First-principles data

- F_O in amorphous In-Ga-Zn-O (In:Ga:Zn = 1:4:1), at an O site with original Ga–O bond lengths of 1.81, 1.93 and 1.94 Å, E_F at the CBM, referenced to ½F₂ and ½O₂: r²SCAN (remark: a learned potential made the glass; not checked against measurements; one site in one model) energy required to form the defect in charge state +1 -0.53 eV
- cluster of 4 Zn atoms on the bare InP(110) surface, most stable configuration found, no reaction with the surface: GGA-PBEsol (remark: the same calculation in r2SCAN+rVV10 missed its lab check; the intact adatom is only metastable; the flat form isn't level) per-atom dissociation energy of the supported cluster into isolated adatoms 0.02 eV
- wurtzite GaN alloyed with Zn and Ge at 25% and 25% of the cation sites, respectively, zero stress, one Ga₂₄Zn₁₂Ge₁₂N₄₈ special quasirandom structure (SQS), single-domain: r2SCAN+rVV10 (remark: this method missed its lab check) piezoelectric coefficient d33 2.6 pm/V, piezoelectric coefficient d31 -1.4 pm/V, piezoelectric coefficient d15 -3.3 pm/V, effective piezoelectric coefficient d33,f of a clamped film along c 1.84 pm/V
- HfZrO4 in Pc, C on O's site next to Ti on Hf's site, polar orthorhombic phase, Hf and Zr in alternate (001) planes, charge -1, spin 1/2, on the O site with 2 Hf and 1 Zr at a mean 2.11 Å, about C1 symmetry, nucleus: Hf with 6 O at 2.04 to 2.27 Å and 1 C at 2.25 Å, 2.25 Å from the atom with the most spin: DD-PBE0 on HSE06 geometries (remark: this charge is never the stable one) N↑ − N↓ in the atom's Voronoi cell 0.006 electrons
- amorphous-phase Ga₂O₃, Ga atom (bonded to 4 O; 3.39 Å from the defect) at interstitial H (charge +1; as a hydroxyl; nearest metals Ga at 2.4 Å, Ga at 2.7 Å, Ga at 3.1 Å, Ga at 3.3 Å and Ga at 3.3 Å): r²SCAN (remark: not checked against measurements; a learned potential made the glass; without the cell's charged background, about 0.2 eV higher per unit of positive charge; with the core hole its sign may differ) Ga 1s binding energy shift in the initial-state approximation, relative to the Ga mean in the pristine film 0.23 eV, initial-state contribution to the Ga 1s binding energy shift, referenced to the same atom with no defect present 0.18 eV
- initially bare Si(100), with buckled dimers (p(2×2)), then modified (added HBr: 3.4 per nm²), recoil ejection of SiBr from the surface, kick along the outward normal to the group SiBr as a whole, which has 3 Si-Si bonds to the surface and whose Si lies 2.07 Å below the highest atom, 1.18 nm² cell at 0 K, one trajectory after a recoil of 19.03 eV: r2SCAN molecular dynamics vertical displacement of SiBr at 9.03 fs 0.52 Å, vertical displacement of SiBr at 18.41 fs 1.04 Å, vertical displacement of SiBr at 28.05 fs 1.53 Å, vertical displacement of SiBr at 38.02 fs 2.02 Å, vertical displacement of SiBr at 50.14 fs 2.57 Å, vertical displacement of SiBr at 61 fs 3.05 Å
- gaseous S(NEtMe)2, name: bis(ethylmethylamido)sulfur: PBE0-D3(BJ)//ωB97X-D3(BJ) (remark: not checked against measurements) vertical IE 7.80 eV, first adiabatic ionization energy 6.93 eV
- first-order saddle point on the gas-phase ligand-exchange pathway from SiHCl₃ + Ga(CH₃)₃ to SiHCl₂CH₃ + Ga(CH₃)₂Cl, singlet PES: ωB97X-D3(BJ) r(Si–Cl) for the bond being broken 2.22 Å, MBO(Si–Cl) for the breaking bond 0.78, r(Ga–C) for the bond being broken 2.27 Å, MBO(Ga–C) for the breaking bond 0.36, distance between the Si and C atoms of the bond being made 2.07 Å, Mayer bond order of the forming Si-C bond 0.83
- wurtzite GaN with Mg on 16.7% of the cation sites and Sn on 16.7% of the cation sites, stress-free, one quasi-random Ga32Mg8Sn8N48 cell, single domain: GGA-PBEsol (remark: the same calculation in r2SCAN+rVV10 missed its lab check) piezoelectric coefficient d33 4.9 pm/V, piezoelectric coefficient d31 -2.4 pm/V, piezoelectric coefficient d15 -4.5 pm/V, effective piezoelectric coefficient d33,f of a clamped film along c 3.53 pm/V
- orthorhombic MgZnO₂ in Pmc2₁, Cr dopant on a Mg site, ordered structure, atoms exchanged with the bulk elements: rev-vdW-DF2 with HSE06 band edges (remark: not checked against measurements) formation energy with the Fermi level at midgap 1.57 eV, stable charge state q at midgap E_F 2 e
- amorphous In-Ga-Zn oxide (In:Ga:Zn = 2:3:1), In atom (bonded to 6 O; 3.65 Å from the defect) at an O vacancy (charge 0; the missing O was bonded to 3 In; nearest metals In at 1.8 Å, In at 2.0 Å, In at 2.5 Å, Zn at 3.4 Å and Ga at 3.5 Å): LAK on r2SCAN geometries (remark: such values missed their lab check, which had only other elements; a learned potential made the glass) ¹¹⁵In NQCC (C_Q) 122 MHz
- gas-phase dissociation Y(iPr-fmd)3 → Y(iPr-fmd)2 + iPr-fmd, iPr-fmd: N,N'-diisopropylformamidinato: r2SCAN-D4//ωB97X-D3(BJ) (remark: not checked against measurements) D_0 4.97 eV
- β-silicon nitride, Ge-P pair (Ge_Si–P_Si), total spin moment of 1 μB in the -2 charge state and 0 μB in the -3 charge state: r²SCAN (remark: it has rearranged away from the named sites; one charge is never the lowest (negative U); the pair isn't bound at some charges; such values missed their lab check) relaxation energy in charge state -2, from the equilibrium geometry of charge state -3 1.30 eV, electron–phonon coupling strength (Huang–Rhys factor) in charge state -2, from the geometry of charge state -3 27, ħΩ (charge -2, -2/-3 configuration coordinate) 43 meV, relaxation energy in charge state -3, from the equilibrium geometry of charge state -2 1.27 eV, electron–phonon coupling strength (Huang–Rhys factor) in charge state -3, from the geometry of charge state -2 22, ħΩ (charge -3, -2/-3 configuration coordinate) 51 meV
- rock salt AlN with Mg on 6.25% of the cation sites and compensating vacancies on 2.08% of the N sites, stress-free, one quasi-random Al45Mg3N47 cell: r²SCAN (remark: the same calculation in r2SCAN+rVV10 missed its lab check) energy referenced to the wurtzite polymorph 268.8 meV per formula unit
- cleavage of the Ge-Ge linkage in Ge(OGeH₃)₂(GeH₃)-GeH₃, a cluster model of Ge beneath its native oxide, by aqueous OH⁻, with 3 extra explicit water molecules and 1 M etchant, via an associative route: ωB97M-V/SMD//B3LYP-D4 (remark: this method missed its lab check; ωB97M-V's barriers for Ge and SiGe are far above those from measured etch rates) largest free energy barrier at 25 °C measured from the reactants or any preceding minimum 71.8 kJ mol⁻¹, log10 of the per-bond transition state theory rate in s⁻¹ at 25 °C in 1 M etchant 0.2, log10 of the bimolecular Eyring rate constant per bond (L mol⁻¹ s⁻¹, 25 °C, dilute limit) 0.2
- diffusion of the pair of substitutional Ge and a vacancy on Al sites along the Σ5 (210)[001] symmetric tilt grain boundary in L12 Al3Sc: RPBE (remark: not checked against measurements) activation energy for migration along [001] 1.01 eV, activation energy for migration along [12̄0] 1.01 eV, migration barrier along the easiest direction, referenced to bulk -0.04 eV, migration barrier in the easiest direction minus the bulk's, plus the segregation energy -1.17 eV
- 4H-silicon carbide, N-vacancy pair (N_C–Va_Si), C_h–Si_k site pair, total magnetization 2 μ_B (q = -1) and 1 μ_B (q = -2): HISS (remark: such values missed their lab check) vertical PL energy, conduction band electron captured by the defect at q = -1 0.61 eV, vertical defect-to-conduction-band transition energy, initial charge -2 1.44 eV, vertical emission energy for radiative hole capture at charge state -2 2.24 eV, vertical photoionisation energy for hole release from charge state -1 3.07 eV
- near-interface N_O in an a-SiO₂/a-InGaZnO₄ stack, 1.3 Å from interface 1 on the amorphous SiO₂ side: TASK (remark: one site in one model; one charge is only metastable; the same calculation in HSE06 missed its lab check) +1/0 CTL referenced to the VBM of amorphous InGaZnO₄ -0.28 eV
- SiO₂ with an underlying Si₃N₄ layer, Si dangling bond (backed by two N and one O) with As in place of the Si (charge -2; at the interface; nearest its centre are As at 0.0 Å, N at 1.8 Å and O at 1.9 Å) in a stack: PBEsol on HSE06 geometries (remark: atoms' shifts narrowly missed their lab check; one small model of the interface) change in initial-state N 1s binding energy caused by the defect at one atom 1.8 Å from its centre -1.22 eV, change in initial-state O 1s binding energy caused by the defect at one atom 1.9 Å from its centre -1.85 eV, change in initial-state Si 2p binding energy caused by the defect at one atom 2.5 Å from its centre -1.33 eV, change in initial-state O 1s binding energy caused by the defect at one atom 2.8 Å from its centre -1.91 eV, change in initial-state O 1s binding energy caused by the defect at one atom 3.0 Å from its centre -1.43 eV, change in initial-state Si 2p binding energy caused by the defect at one atom 3.0 Å from its centre -1.30 eV
- Zr substituting for Cu at the (112)[1-10] symmetric tilt grain boundary in θ-CuAl2, one solute atom per 0.83 nm²: GGA-PBEsol (remark: not checked against measurements; may depend strongly on the coverage; the fracture surfaces are metastable) Rice-Wang strengthening energy per solute atom (positive = strengthening, negative = embrittling), solute left at its as-cleaved site 0.18 eV
- bare Ag(111) surface, ordered monolayer of the carboxylic acid C7HF5O2 (R-COOH → RCOO* + ½ H2, R = pentafluorophenyl), 3.97 molecules/nm², 2 per cell: optB88-vdW on rev-vdW-DF2 geometries (remark: this kind of calculation missed its lab check; such changes were mostly too negative; noisy by about 0.05 eV) ΔWF upon coating 1.09 eV
- tin at the coincidence-lattice interface between Ru(0001) and the N-terminated (0001) face of WC-type TaN, 1 solute per 1.01 nm², 16:13 surface unit cell match, twist angle 13.9°, TaN strain 2.2% and 2.2%: GGA-PBEsol (remark: the same calculation in r2SCAN missed its lab check; an idealized interface, with no sites tried inside the TaN; the fracture surfaces are metastable) solute-induced change in the work of separation per solute atom in the Rice-Wang model, solute on the TaN side after fracture (negative = embrittling) -1.63 eV
- ferroelectric orthorhombic (Pca2_1) Hf₀.₅Zr₀.₅O₂(001) sandwiched between RuAl(110) electrodes under short-circuit conditions, 8 cation planes thick, ordered alloy, CsCl-type RuAl strained to fit the film, abrupt single-domain model, polarization counted from cubic fluorite, with 1/2 H added for each outermost cation at its top interface, at the top electrode: spin-polarized r2SCAN+rVV10 on geometries relaxed without spin (remark: the same calculation in r2SCAN+rVV10 missed its lab check; includes any change in the interface's bonding) Δφ_Bn on switching P from pointing toward the electrode to pointing away from it -0.43 eV
- Cl_O in amorphous In-Ga-Zn-O (In:Ga:Zn = 3:2:1), at E_F = E_CBM, against ½Cl₂ and ½O₂: DD-PBE0 (remark: a learned potential made the glass; not checked against measurements) σ(E_f) over sites, q = +1 0.56 eV
- exchange reaction GeCl₄(g) + SiF₄(g) → GeCl₃F(g) + SiClF₃(g): transition-state theory with Eckart tunneling on CCSD(T)//ωB97X-D3(BJ) (remark: not checked against measurements; its basis overbinds saddles with such heavy atoms, so the barrier is probably too low) log10 of the high-pressure-limit rate constant (cm³ molecule⁻¹ s⁻¹) at 100 °C -40.5, log10 of the high-pressure-limit rate constant (cm³ molecule⁻¹ s⁻¹) at 200 °C -34.9, log10 of the high-pressure-limit rate constant (cm³ molecule⁻¹ s⁻¹) at 300 °C -31.2, log10 of the high-pressure-limit rate constant (cm³ molecule⁻¹ s⁻¹) at 400 °C -28.6
- the aqueous cleavage of the Si-Ge bond of Si(GeH3)(OH)2-GeH3 (a cluster model of SiGe) by HF with HCl, 3 further explicit waters, etchant at 1 mol/L, its parts already together, associative path: ωB97M-V/SMD//B3LYP-D4 (remark: this method missed its lab check) electronic energy of the third intermediate, bond-cleaved species carrying a new group on the central atom, measured from the separated reactants -14.5 kJ mol⁻¹, ΔE_TS4 for 2-fold H transfer vs. separated reactants -8.1 kJ mol⁻¹
- W(100) with subsurface interstitial N, 1.2 N nm⁻², minimum-energy subsurface site no deeper than 2.15 Å: BEEF-vdW on rescaled rev-vdW-DF2 geometries (remark: the same calculation in rev-vdW-DF2 missed its lab check on pure metals) E_abs(N) vs. NH₃(g) − 3/2 H₂(g) (exothermic if < 0) 1.50 eV, relative energy vs. surface N 2.61 eV
- gaseous Si(allyl)(OMe)3, name: (allyl)trimethoxysilane: G0W0@ωB97X-D3(BJ)//ωB97X-D3(BJ) electron binding energy of occupied level 7, numbered downward from the highest with degenerate levels taken together 13.1 eV, electron binding energy of occupied level 8, numbered downward from the highest with degenerate levels taken together 13.8 eV, electron binding energy of occupied level 9, numbered downward from the highest with degenerate levels taken together 14.6 eV, electron binding energy of occupied level 10, numbered downward from the highest with degenerate levels taken together 15.1 eV, electron binding energy of occupied level 11, numbered downward from the highest with degenerate levels taken together 15.4 eV, electron binding energy of occupied level 12, numbered downward from the highest with degenerate levels taken together 15.5 eV
- aqueous cleavage of the Ti-N bond of Ti(OOH)(OH)2-NHTi(OH)3 (a cluster model of titanium nitride in peroxide) by HO2⁻ (keeping its O-O bond), alternative path (not the lowest found) with the incoming ligand adding to the metal first, 3 extra explicit waters, 1 M etchant: ωB97M-V/C-PCM//B3LYP-D4 (remark: this method missed its lab check; the metal has fewer neighbors than in many solids, so may react far more easily than its film; the metal may hold too few waters; ωB97M-V's barriers on metals are below measured ones; forms with a further bridge, which can be much lower, were left out) largest free energy barrier at 25 °C measured from the reactants or any preceding minimum 38.1 kJ mol⁻¹
- zinc-blende ZnS in F4̄3m, Ru interstitial defect: HSE (remark: a lower state may be missing; less sure for a partly filled d or f shell; a charge may not be stable; the host's gap may be too narrow; this method missed its lab check) acceptor ionization energy (-/0) 3.34 eV, charge-state transition level (-/0) under the CBM 0.04 eV
- a-HfO₂/a-InGa₃Zn₂O₈ stack, O atom (bonded to 1 H at 0.98 Å and 2 Hf at 2.22 to 2.40 Å; bonded to the added H; 0.7 Å into the amorphous InGa3Zn2O8 from the interface) at interstitial H (charge +1; 0.9 Å into the amorphous InGa3Zn2O8 from the interface) in a stack: PBEsol ΔSCF on HSE06 geometries (remark: atoms' shifts narrowly missed their lab check; one small model of the interface) O 1s core-level shift relative to the same atom in the defect-free structure 1.48 eV, initial-state O 1s binding energy shift relative to the same atom in the defect-free structure 0.75 eV, contribution of final-state screening to the oxygen 1s XPS shift compared with the same atom without the defect 0.73 eV
- aluminum nitride, Li-Sc pair (Li_Al–Sc_Al), charge +1, spin 3/2, about Cs symmetry, nucleus: Sc with 4 N at 2.03 to 2.08 Å, part of the defect, 3.02 Å from the atom with the most spin: DD-PBE0 on HSE06 geometries (remark: transition-metal guests' couplings missed their lab check) scandium-45 isotropic hyperfine constant 0.64 MHz, anisotropic hyperfine constant b of ⁴⁵Sc (A∥ = a + 2b) 1.22 MHz